Computed values

- Ti2V2SSe7 (space group P3m1): r2SCAN+D3(BJ) ΔE_f -1.0 eV atom⁻¹
- SrAu4Bi4 (space group No. 87): SOGGA (remark: doubtful: it includes the strain energy of another functional's geometry) ΔE_f -0.2 eV atom⁻¹
- Pb3ZnSe4 (space group No. 215): DFT-r2SCAN ΔE_f -0.5 eV atom⁻¹
- HfV3O6 (space group R-3): DFT-r2SCAN ΔE_f -2.9 eV atom⁻¹
- Mg3Si2GeP6 (space group No. 5): DFT-HSE06 (remark: doubtful: it includes the strain energy of another functional's geometry) ΔE_f -0.4 eV atom⁻¹
- TlGeBiI6 (space group No. 149): DFT-r2SCAN ΔE_f -0.6 eV atom⁻¹
- PTlF6 (space group R-3): optB88-vdW (remark: doubtful: it includes the strain energy of another functional's geometry) ΔE_f -2.4 eV atom⁻¹
- V2MoZrN4 (space group No. 187): DFT-HSE06 ΔE_f -0.9 eV atom⁻¹
- UCoAs2 (space group No. 129): DFT-r2SCAN (remark: doubtful: it includes the strain energy of another functional's geometry) ΔE_f -0.7 eV atom⁻¹
- TaTiW2 (space group No. 131): DFT (LDA) (remark: doubtful: it includes the strain energy of another functional's geometry) ΔE_f 0.0 eV atom⁻¹
- V3NbFe2 (space group No. 123): DFT (LDA) ΔE_f -0.1 eV atom⁻¹
- NaAg2LaP2 (space group P-3m1): PET-OMAD-S (machine-learned potential) ΔE_f -0.7 eV atom⁻¹
- BaScSnF (space group No. 129): vdW-DF3-opt2 ΔE_f -1.9 eV atom⁻¹
- KBaAs (space group P-62m): DFT-r2SCAN ΔE_f -0.9 eV atom⁻¹
- ZrNb3O6 (space group R-3): DFT-r2SCAN ΔE_f -2.9 eV atom⁻¹
- W2VSe4Te2 (space group P3m1): DFT-PBEsol (remark: doubtful: it includes the strain energy of another functional's geometry) ΔE_f -0.4 eV atom⁻¹